First-principles data

KPtSi3 (I4mm) by r²SCAN => density of Si p states at the Fermi level 0.260 per eV per atom of any kind
Y₂Ir₃Si₅ (Ibam, No. 72) by r²SCAN => density of Si p states at the Fermi level 0.112 per eV per atom of any kind
Na₂IrSi₃ (P6₃/mmc, No. 194) by r²SCAN => density of Si p states at the Fermi level 0.180 per eV per atom of any kind